{"formula": "ZnPtSbO6", "sg": "P-31c", "case": "Sb-121 Mossbauer data", "xc": "DFT-r2SCAN", "Sb isomer shift δ (vs. InSb) [mm/s]": 6.69, "Sb Mössbauer quadrupole coupling constant e²qQ [mm/s]": -3.34, "Sb-site Vzz [×10²¹ V/m²]": 7.61, "EFG asymmetry (Sb)": 0.00}
{"formula": "KMo2SbO8", "sg": "P-1", "case": "Sb-121 Mossbauer data", "xc": "DFT-r2SCAN", "Sb isomer shift δ (vs. InSb) [mm/s]": -5.52, "Sb Mössbauer quadrupole coupling constant e²qQ [mm/s]": 13.86, "Sb-site Vzz [×10²¹ V/m²]": -31.6, "EFG asymmetry (Sb)": 0.19}
{"formula": "Ca2AgSbSe4", "sg": "P2/m", "case": "Sb-121 Mossbauer data", "xc": "r2SCAN+rVV10", "Sb isomer shift δ (vs. InSb) [mm/s]": -8.45, "Sb Mössbauer quadrupole coupling constant e²qQ [mm/s]": 3.62, "Sb-site Vzz [×10²¹ V/m²]": -8.26, "EFG asymmetry (Sb)": 0.19}
{"formula": "Ba4GeSb", "sg": "Pnma", "case": "Sb-121 Mossbauer data", "xc": "DFT-r2SCAN", "Sb isomer shift δ (vs. InSb) [mm/s]": 1.11, "Sb Mössbauer quadrupole coupling constant e²qQ [mm/s]": 1.65, "Sb-site Vzz [×10²¹ V/m²]": -3.76, "EFG asymmetry (Sb)": 0.83}
{"formula": "SbPS4", "sg": "P2_1/m", "case": "Sb-121 Mossbauer data", "xc": "r2SCAN+rVV10", "Sb isomer shift δ (vs. InSb) [mm/s]": -6.13, "Sb Mössbauer quadrupole coupling constant e²qQ [mm/s]": 7.68, "Sb-site Vzz [×10²¹ V/m²]": -17.5, "EFG asymmetry (Sb)": 0.25}
{"formula": "AuSb2Se", "sg": "C2/m", "case": "Sb-121 Mossbauer data", "xc": "DFT-r2SCAN", "Sb isomer shift δ (vs. InSb) [mm/s]": -3.54, "Sb Mössbauer quadrupole coupling constant e²qQ [mm/s]": -2.40, "Sb-site Vzz [×10²¹ V/m²]": 5.46, "EFG asymmetry (Sb)": 0.01}
{"formula": "Ac2FeSbO7", "sg": "Imma", "case": "Sb-121 Mossbauer data", "xc": "DFT-r2SCAN", "Sb isomer shift δ (vs. InSb) [mm/s]": 7.32, "Sb Mössbauer quadrupole coupling constant e²qQ [mm/s]": -5.62, "Sb-site Vzz [×10²¹ V/m²]": 12.8, "EFG asymmetry (Sb)": 0.18}
{"formula": "SrCu2Sb2O4Se2", "sg": "I4/mmm", "case": "121Sb Mössbauer spectrum", "xc": "r2SCAN+rVV10", "Sb isomer shift δ (vs. InSb) [mm/s]": -2.33, "Sb Mössbauer quadrupole coupling constant e²qQ [mm/s]": 8.49, "Sb-site Vzz [×10²¹ V/m²]": -19.4, "EFG asymmetry (Sb)": 0.00}
{"formula": "MgTiPt2Sb2 (magnesium titanium platinum antimonide)", "sg": "I-42d", "case": "Sb-121 Mossbauer data", "xc": "DFT-r2SCAN", "Sb isomer shift δ (vs. InSb) [mm/s]": 2.06, "Sb Mössbauer quadrupole coupling constant e²qQ [mm/s]": 1.72, "Sb-site Vzz [×10²¹ V/m²]": -3.92, "EFG asymmetry (Sb)": 0.63}
{"formula": "La2Pd2Pt5Sb (lanthanum palladium platinum antimonide)", "sg": "P4/mbm", "case": "Sb-121 Mossbauer data", "xc": "DFT-r2SCAN", "Sb isomer shift δ (vs. InSb) [mm/s]": 0.92, "Sb Mössbauer quadrupole coupling constant e²qQ [mm/s]": -5.71, "Sb-site Vzz [×10²¹ V/m²]": 13.0, "EFG asymmetry (Sb)": 0.00}
{"formula": "La7SbSe5", "sg": "Cmcm", "case": "121Sb Mössbauer spectrum", "xc": "r2SCAN+rVV10", "Sb isomer shift δ (vs. InSb) [mm/s]": 1.25, "Sb Mössbauer quadrupole coupling constant e²qQ [mm/s]": 4.04, "Sb-site Vzz [×10²¹ V/m²]": -9.22, "EFG asymmetry (Sb)": 0.89}
{"formula": "LaNiSb (lanthanum nickel antimonide)", "sg": "P6_3/mmc", "case": "Sb-121 Mossbauer data", "xc": "DFT-r2SCAN", "Sb isomer shift δ (vs. InSb) [mm/s]": 2.18, "Sb Mössbauer quadrupole coupling constant e²qQ [mm/s]": 1.96, "Sb-site Vzz [×10²¹ V/m²]": -4.48, "EFG asymmetry (Sb)": 0.00}
{"formula": "Pt3Bi2Sb (platinum bismuth antimonide)", "sg": "Cmcm", "case": "Sb-121 Mossbauer data", "xc": "DFT-r2SCAN", "Sb isomer shift δ (vs. InSb) [mm/s]": -0.31, "Sb Mössbauer quadrupole coupling constant e²qQ [mm/s]": -0.32}
{"formula": "BiNiSbO6", "sg": "P42nm", "case": "121Sb Mössbauer spectrum", "xc": "DFT-r2SCAN", "Sb isomer shift δ (vs. InSb) [mm/s]": 7.87, "Sb Mössbauer quadrupole coupling constant e²qQ [mm/s]": 2.31, "Sb-site Vzz [×10²¹ V/m²]": -5.26, "EFG asymmetry (Sb)": 0.23}
{"formula": "LiSbSeS", "sg": "Cc", "case": "Sb-121 Mossbauer data", "xc": "DFT-r2SCAN", "Sb isomer shift δ (vs. InSb) [mm/s]": -5.02, "Sb Mössbauer quadrupole coupling constant e²qQ [mm/s]": 10.36, "Sb-site Vzz [×10²¹ V/m²]": -23.6, "EFG asymmetry (Sb)": 0.13}
{"formula": "AcSbOS2", "sg": "P4/nmm", "case": "Sb-121 Mossbauer data", "xc": "r2SCAN+rVV10", "Sb isomer shift δ (vs. InSb) [mm/s]": -6.20, "Sb Mössbauer quadrupole coupling constant e²qQ [mm/s]": 12.43, "Sb-site Vzz [×10²¹ V/m²]": -28.4, "EFG asymmetry (Sb)": 0.00}
{"formula": "ZrTiSb", "sg": "Pnma", "case": "121Sb Mössbauer spectrum", "xc": "DFT-r2SCAN", "Sb isomer shift δ (vs. InSb) [mm/s]": 2.44, "Sb Mössbauer quadrupole coupling constant e²qQ [mm/s]": -1.75, "Sb-site Vzz [×10²¹ V/m²]": 3.98, "EFG asymmetry (Sb)": 0.13}
{"formula": "La2Rh4SbAs3", "sg": "P-4m2", "case": "121Sb Mössbauer spectrum", "xc": "DFT-r2SCAN", "Sb isomer shift δ (vs. InSb) [mm/s]": 1.00, "Sb Mössbauer quadrupole coupling constant e²qQ [mm/s]": 7.63, "Sb-site Vzz [×10²¹ V/m²]": -17.4, "EFG asymmetry (Sb)": 0.00}
{"formula": "Pd5AuSb (palladium gold antimonide)", "sg": "P4/mmm", "case": "Sb-121 Mossbauer data", "xc": "DFT-r2SCAN", "Sb isomer shift δ (vs. InSb) [mm/s]": 1.74, "Sb Mössbauer quadrupole coupling constant e²qQ [mm/s]": 2.39, "Sb-site Vzz [×10²¹ V/m²]": -5.45, "EFG asymmetry (Sb)": 0.00}
{"formula": "Ag3SbSe4", "sg": "I-42m", "case": "Sb-121 Mossbauer data", "xc": "r2SCAN+rVV10", "Sb isomer shift δ (vs. InSb) [mm/s]": 0.00, "Sb Mössbauer quadrupole coupling constant e²qQ [mm/s]": -0.28, "Sb-site Vzz [×10²¹ V/m²]": 0.63, "EFG asymmetry (Sb)": 0.00}
{"formula": "Ca3SbAs", "sg": "Pmmn", "case": "Sb-121 Mossbauer data", "xc": "r2SCAN+rVV10", "Sb isomer shift δ (vs. InSb) [mm/s]": 1.29, "Sb Mössbauer quadrupole coupling constant e²qQ [mm/s]": 4.15, "Sb-site Vzz [×10²¹ V/m²]": -9.46, "EFG asymmetry (Sb)": 0.36}
{"formula": "GeSb2Se4", "sg": "R-3m", "case": "Sb-121 Mossbauer data", "xc": "r2SCAN+rVV10", "Sb isomer shift δ (vs. InSb) [mm/s]": -7.14, "Sb Mössbauer quadrupole coupling constant e²qQ [mm/s]": 0.62, "Sb-site Vzz [×10²¹ V/m²]": -1.41, "EFG asymmetry (Sb)": 0.00}
{"formula": "Y3SbSe6", "sg": "Cmc21", "case": "121Sb Mössbauer spectrum", "xc": "r2SCAN+rVV10", "Sb isomer shift δ (vs. InSb) [mm/s]": -6.80, "Sb Mössbauer quadrupole coupling constant e²qQ [mm/s]": 1.66, "Sb-site Vzz [×10²¹ V/m²]": -3.79, "EFG asymmetry (Sb)": 0.54}
{"formula": "Ba6Bi2SbAt3", "sg": "C2/m", "case": "Sb-121 Mossbauer data", "xc": "r2SCAN+rVV10", "Sb isomer shift δ (vs. InSb) [mm/s]": 1.14, "Sb Mössbauer quadrupole coupling constant e²qQ [mm/s]": -1.98, "Sb-site Vzz [×10²¹ V/m²]": 4.51, "EFG asymmetry (Sb)": 0.01}
{"formula": "Fr2AgSbCl6", "sg": "Fm-3m", "case": "Sb-121 Mossbauer data", "xc": "r2SCAN+rVV10", "Sb isomer shift δ (vs. InSb) [mm/s]": -10.29, "Sb Mössbauer quadrupole coupling constant e²qQ [mm/s]": 0.00}
{"formula": "NiSbTe", "sg": "P2_1/c", "case": "Sb-121 Mossbauer data", "xc": "DFT-r2SCAN", "Sb isomer shift δ (vs. InSb) [mm/s]": -2.01, "Sb Mössbauer quadrupole coupling constant e²qQ [mm/s]": -10.98, "Sb-site Vzz [×10²¹ V/m²]": 25.0, "EFG asymmetry (Sb)": 0.21}
{"formula": "ordered AlSb0.5As0.5", "sg": "P-4m2", "case": "Sb-121 Mossbauer data", "xc": "r2SCAN+rVV10", "Sb isomer shift δ (vs. InSb) [mm/s]": 1.65, "Sb Mössbauer quadrupole coupling constant e²qQ [mm/s]": -1.76, "Sb-site Vzz [×10²¹ V/m²]": 4.00, "EFG asymmetry (Sb)": 0.00}
{"formula": "Fr2SiSb2", "sg": "Ibam", "case": "Sb-121 Mossbauer data", "xc": "r2SCAN+rVV10", "Sb isomer shift δ (vs. InSb) [mm/s]": 0.07, "Sb Mössbauer quadrupole coupling constant e²qQ [mm/s]": 13.78, "Sb-site Vzz [×10²¹ V/m²]": -31.4, "EFG asymmetry (Sb)": 0.84}
{"formula": "KCdSbCl6", "sg": "P312", "case": "121Sb Mössbauer spectrum", "xc": "r2SCAN+rVV10", "Sb isomer shift δ (vs. InSb) [mm/s]": -10.91, "Sb Mössbauer quadrupole coupling constant e²qQ [mm/s]": -0.25, "Sb-site Vzz [×10²¹ V/m²]": 0.58, "EFG asymmetry (Sb)": 0.00}
{"formula": "Ti6Sn2Sb", "sg": "P-62m", "case": "121Sb Mössbauer spectrum", "xc": "DFT-r2SCAN", "Sb isomer shift δ (vs. InSb) [mm/s]": 2.25, "Sb Mössbauer quadrupole coupling constant e²qQ [mm/s]": 3.09, "Sb-site Vzz [×10²¹ V/m²]": -7.04, "EFG asymmetry (Sb)": 0.00}
{"formula": "GdPdSb", "sg": "P63mc", "case": "121Sb Mössbauer spectrum", "xc": "DFT-r2SCAN", "Sb isomer shift δ (vs. InSb) [mm/s]": 1.84, "Sb Mössbauer quadrupole coupling constant e²qQ [mm/s]": -2.67, "Sb-site Vzz [×10²¹ V/m²]": 6.09, "EFG asymmetry (Sb)": 0.02}
{"formula": "Ni9SbAs2", "sg": "P4/mmm", "case": "Sb-121 Mossbauer data", "xc": "DFT-r2SCAN", "Sb isomer shift δ (vs. InSb) [mm/s]": 2.96, "Sb Mössbauer quadrupole coupling constant e²qQ [mm/s]": -0.72, "Sb-site Vzz [×10²¹ V/m²]": 1.65, "EFG asymmetry (Sb)": 0.00}